Simulation summary

Q: What does PET-MAD-S 1.6 (machine-learned potential) give for rutile TiO2 (remark: without LO-TO splitting)?
A: The top zone-centre optical mode is 781 cm-1.
In the lab, it shows a highest zone-centre phonon of 826 cm⁻¹ (rutile, Raman-active B2g mode).

Q: What does DFT-PBEsol give for ordered Mg0.75Zn0.25O (space group P4/mmm, no. 123) (remark: without LO-TO splitting)?
A: The top zone-centre optical mode is 602 cm-1.

Task: estimate the GFN1-xTB (tight binding) result for ordered MoS1.5Se0.5 (space group P3m1, no. 156) ([11-20]–[0001] shear strain: +1.2%) (remark: doubtful: it relaxed to a cell whose proportions differ from the given one's by over 8%; without LO-TO splitting).
Answer: top zone-centre optical mode 398 cm-1

Q: What does DFT-PBEsol give for a sheet of Bi2Te3 (+1% biaxial strain in its plane) (remark: without LO-TO splitting)?
A: The top zone-centre optical mode is 145 cm-1.

Q: What does DFT-PBEsol give for CsCl-type RuSi ([001]–[110] shear strain: +2.4%) (remark: without LO-TO splitting)?
A: The top zone-centre optical mode is 270 cm-1.

Q: What does DFT-PBEsol give for SrCdZnAs2 (space group P3m1, no. 156) (remark: without LO-TO splitting)?
A: The top zone-centre optical mode is 191 cm-1.

Q: What does RPBE give for TiNbCl6 (space group Fm-3m, no. 225) (remark: without LO-TO splitting)?
A: The top zone-centre optical mode is 354 cm-1.

Task: estimate the DFT (LDA) result for As3Sb (space group Pm) (at 0.5 GPa) (remark: without LO-TO splitting).
Answer: top zone-centre optical mode 217 cm-1